{"formula": "zirconium nitride (ZrN)", "case": "slab model of the (101̄0) surface, about 8 Å thick, with W for the outermost Zr", "xc": "GGA-PBE", "average distance from each atom to its closest neighbor [Å]": 2.186, "z_max − z_min of the atomic positions [Å]": 6.464, "nearest-neighbour separation between a substitutional atom and the host film [Å]": 2.111}
{"formula": "indium gallium phosphide (In₂GaP₃)", "sg": "P3m1", "case": "(112̄0) surface, 8.1 Å film", "xc": "GGA-PBEsol", "average distance from each atom to its closest neighbor [Å]": 2.428, "distance between the top and bottom atomic planes of the slab [Å]": 6.791, "shortest nearest-neighbor distance [Å]": 2.321}
{"formula": "Pt₃Se₄Te₂", "sg": "P3m1", "case": "2D sheet, 1 layer", "xc": "PBE+D3(BJ)", "average distance from each atom to its closest neighbor [Å]": 2.579, "z_max − z_min of the atomic positions [Å]": 12.61, "lattice parameter along the a axis [Å]": 3.855}
{"formula": "(001)-oriented rutile HfO₂ surface", "case": "6.4 Å film", "xc": "GGA-PBEsol", "average distance from each atom to its closest neighbor [Å]": 1.939, "distance between the top and bottom atomic planes of the slab [Å]": 4.934, "shortest nearest-neighbor distance [Å]": 1.916}
{"formula": "(101̄0)-oriented ordered Hg₀.₅Zn₀.₅Se surface", "sg": "P6₃mc", "case": "3.6 Å film", "xc": "GGA-PBEsol", "average distance from each atom to its closest neighbor [Å]": 2.425, "distance between the top and bottom atomic planes of the slab [Å]": 2.678, "shortest nearest-neighbor distance [Å]": 2.369}
{"formula": "beta-Y2Si2O7", "sg": "C2/m", "case": "(110) surface, 16.1 Å film", "xc": "GGA-PBEsol", "average distance from each atom to its closest neighbor [Å]": 1.740, "distance between the top and bottom atomic planes of the slab [Å]": 15.02, "shortest nearest-neighbor distance [Å]": 1.619}
{"formula": "(0001)-oriented omega-phase Ti surface", "case": "4.7 Å film", "xc": "GGA-PBE", "average distance from each atom to its closest neighbor [Å]": 2.599, "distance between the top and bottom atomic planes of the slab [Å]": 2.518, "shortest nearest-neighbor distance [Å]": 2.518}
{"formula": "(110)-oriented Ti₂CN surface", "sg": "P4/mmm", "case": "6.4 Å film", "xc": "GGA-PBEsol", "average distance from each atom to its closest neighbor [Å]": 2.074, "distance between the top and bottom atomic planes of the slab [Å]": 4.373, "shortest nearest-neighbor distance [Å]": 2.004}
{"formula": "Pt₃S₃Te₂Se", "case": "2D sheet", "xc": "GGA-PBE", "average distance from each atom to its closest neighbor [Å]": 2.508, "z_max − z_min of the atomic positions [Å]": 2.674, "lattice parameter along the a axis [Å]": 6.501, "average nearest-neighbor distance around Se (CN = 3) [Å]": 2.490, "average nearest-neighbor distance around Te (CN = 3) [Å]": 2.639}
{"formula": "indium aluminum arsenide (In₂AlAs₃)", "sg": "I4̄m2", "case": "(100) surface, 4.3 Å film", "xc": "GGA-PBE", "average distance from each atom to its closest neighbor [Å]": 2.534, "distance between the top and bottom atomic planes of the slab [Å]": 2.843, "shortest nearest-neighbor distance [Å]": 2.418}
{"formula": "wolframite-type ScTaO4", "sg": "P2/c", "case": "(001) surface, 5.1 Å film", "xc": "GGA-PBEsol", "average distance from each atom to its closest neighbor [Å]": 1.897, "distance between the top and bottom atomic planes of the slab [Å]": 4.217, "shortest nearest-neighbor distance [Å]": 1.827}
{"formula": "(010)-oriented Ge₇C surface", "sg": "Cm", "case": "7.6 Å film", "xc": "GGA-PBEsol", "average distance from each atom to its closest neighbor [Å]": 2.203, "distance between the top and bottom atomic planes of the slab [Å]": 7.051, "shortest nearest-neighbor distance [Å]": 1.892}
{"formula": "Ti3CN2", "sg": "I4/mmm", "case": "(001) surface, 19.1 Å film", "xc": "r²SCAN", "average distance from each atom to its closest neighbor [Å]": 2.102, "distance between the top and bottom atomic planes of the slab [Å]": 17.22, "shortest nearest-neighbor distance [Å]": 2.015}
{"formula": "potassium chloride (KCl)", "case": "(110) surface, 8.8 Å film", "xc": "r²SCAN", "average distance from each atom to its closest neighbor [Å]": 3.062, "distance between the top and bottom atomic planes of the slab [Å]": 6.590, "shortest nearest-neighbor distance [Å]": 3.054}
{"formula": "RuNi7Si4", "sg": "C2/m", "case": "(100) surface, 10.1 Å film", "xc": "GGA-PBEsol", "average distance from each atom to its closest neighbor [Å]": 2.289, "distance between the top and bottom atomic planes of the slab [Å]": 9.725, "shortest nearest-neighbor distance [Å]": 2.234}
{"formula": "niobium tungsten telluride (NbWTe₄)", "case": "2D sheet", "xc": "GGA-PBEsol", "average distance from each atom to its closest neighbor [Å]": 2.724, "z_max − z_min of the atomic positions [Å]": 3.830, "lattice parameter along the a axis [Å]": 3.526, "length of lattice vector b [Å]": 6.113, "average nearest-neighbor distance around Te (CN = 3) [Å]": 2.748}
{"formula": "Co", "sg": "Fm-3m", "case": "(001) surface, 5.2 Å film", "xc": "GGA-PBEsol", "average distance from each atom to its closest neighbor [Å]": 2.421, "distance between the top and bottom atomic planes of the slab [Å]": 3.383, "shortest nearest-neighbor distance [Å]": 2.421}
{"formula": "hafnium tantalum carbide (HfTaC₂)", "sg": "R3̄m", "case": "(112̄0) surface, 4.8 Å film", "xc": "GGA-PBE", "average distance from each atom to its closest neighbor [Å]": 2.192, "distance between the top and bottom atomic planes of the slab [Å]": 3.209, "shortest nearest-neighbor distance [Å]": 2.157}
{"formula": "(001)-oriented NaCl-type HfC surface", "case": "18.4 Å film", "xc": "GGA-PBEsol", "average distance from each atom to its closest neighbor [Å]": 2.265, "distance between the top and bottom atomic planes of the slab [Å]": 16.13, "shortest nearest-neighbor distance [Å]": 2.201}
{"formula": "low cristobalite (SiO₂)", "case": "(100) surface, 5.1 Å film", "xc": "GGA-PBE", "average distance from each atom to its closest neighbor [Å]": 1.637, "distance between the top and bottom atomic planes of the slab [Å]": 2.133, "shortest nearest-neighbor distance [Å]": 1.623}
{"formula": "V", "case": "slab model of the (110) surface, about 11 Å thick, with W for the outermost V", "xc": "GGA-PBE", "average distance from each atom to its closest neighbor [Å]": 2.590, "z_max − z_min of the atomic positions [Å]": 8.618, "nearest-neighbour separation between a substitutional atom and the host film [Å]": 2.665}
{"formula": "TiPtSi2", "case": "(010) film, about 11 Å thick (on the ordered crystal's own axes), with Al for the outermost Si", "xc": "GGA-PBEsol", "average distance from each atom to its closest neighbor [Å]": 2.498, "z_max − z_min of the atomic positions [Å]": 10.11, "nearest-neighbour separation between a substitutional atom and the host film [Å]": 2.584}
{"formula": "(110)-oriented zincblende CdSe surface", "sg": "F4̄3m", "case": "6.6 Å film", "xc": "GGA-PBE", "average distance from each atom to its closest neighbor [Å]": 2.635, "distance between the top and bottom atomic planes of the slab [Å]": 4.708, "shortest nearest-neighbor distance [Å]": 2.616}
{"formula": "(100)-oriented Ga₅P₂As₂Sb surface", "sg": "Imm2", "case": "4.0 Å film", "xc": "GGA-PBEsol", "average distance from each atom to its closest neighbor [Å]": 2.362, "distance between the top and bottom atomic planes of the slab [Å]": 5.128, "shortest nearest-neighbor distance [Å]": 2.277}
{"formula": "(010)-oriented ordered W₀.₅Mo₀.₅ surface", "sg": "Cmme", "case": "8.9 Å film", "xc": "GGA-PBEsol", "average distance from each atom to its closest neighbor [Å]": 2.658, "distance between the top and bottom atomic planes of the slab [Å]": 6.547, "shortest nearest-neighbor distance [Å]": 2.647}
{"formula": "(101̄0)-oriented intermetallic PdNi surface", "sg": "R3̄m", "case": "3.8 Å film", "xc": "GGA-PBEsol", "average distance from each atom to its closest neighbor [Å]": 2.453, "distance between the top and bottom atomic planes of the slab [Å]": 2.789, "shortest nearest-neighbor distance [Å]": 2.335}
{"formula": "(101̄0)-oriented intermetallic MnBi surface", "sg": "P6₃/mmc", "case": "7.3 Å film", "xc": "GGA-PBEsol", "average distance from each atom to its closest neighbor [Å]": 2.742, "distance between the top and bottom atomic planes of the slab [Å]": 6.118, "shortest nearest-neighbor distance [Å]": 2.689}
{"formula": "calcium lead telluride (CaPbTe₂)", "sg": "R3̄m", "case": "(112̄0) surface, 6.8 Å film", "xc": "GGA-PBEsol", "average distance from each atom to its closest neighbor [Å]": 3.105, "distance between the top and bottom atomic planes of the slab [Å]": 4.497, "shortest nearest-neighbor distance [Å]": 3.073}
{"formula": "(010)-oriented FeB-type LaSi surface", "case": "5.9 Å film", "xc": "GGA-PBEsol", "average distance from each atom to its closest neighbor [Å]": 2.753, "distance between the top and bottom atomic planes of the slab [Å]": 4.060, "shortest nearest-neighbor distance [Å]": 2.392}
{"formula": "(110)-oriented B1 NaF surface", "case": "11.3 Å film", "xc": "r²SCAN", "average distance from each atom to its closest neighbor [Å]": 2.253, "distance between the top and bottom atomic planes of the slab [Å]": 9.664, "shortest nearest-neighbor distance [Å]": 2.222}
{"formula": "(112̄0)-oriented Al₄PAsSb₂ surface", "sg": "R3m", "case": "10.5 Å film", "xc": "GGA-PBE", "average distance from each atom to its closest neighbor [Å]": 2.504, "distance between the top and bottom atomic planes of the slab [Å]": 9.439, "shortest nearest-neighbor distance [Å]": 2.322}
{"formula": "Li3SbO4", "sg": "I4/mmm", "case": "(100) surface, 10.4 Å film", "xc": "GGA-PBEsol", "average distance from each atom to its closest neighbor [Å]": 1.980, "distance between the top and bottom atomic planes of the slab [Å]": 8.907, "shortest nearest-neighbor distance [Å]": 1.881}